Rb2NaKH4 (Cmmm, no. 65); r²SCAN+D3(BJ)-ATM+SOC (remark: doubtful); hole effective mass (harmonic mean over directions) 1.087 mₑ
SrRhCoAs2 (I-4m2, no. 119); DFT (r2SCAN); lattice parameter a 3.928 Å; c lattice constant 12.31 Å; calculated density 6.983 g/cm3; mean distance to the closest neighbouring atom 2.563 Å; mean nearest-neighbour (NN) distance of strontium for a coordination number of 8 3.267 Å
TiVN (P3m1); DFT (r2SCAN); ΔEf -1.26 eV atom⁻¹
AgGa4AlSe8 (P-42m); DFT (PBEsol) (remark: without LO-TO splitting); highest phonon wavenumber at q = 0 (without LO–TO splitting) 357 cm⁻¹